Computed values

VMoPtNi (space group Pmmm) by SCAN -> E_form -0.41 eV per atom
B4NP2As (space group R3m, No. 160) by DFT (r2SCAN) -> volume 10.8 Å³ per atom
Pb3Si5 (space group R3m, No. 160) by MS-PBEl -> density of states within about 0.2 eV of the Fermi energy 0.045 states/eV per atom
Cd2Sn2As3Sb (space group C2) by DFT (r2SCAN) -> E_form -0.16 eV per atom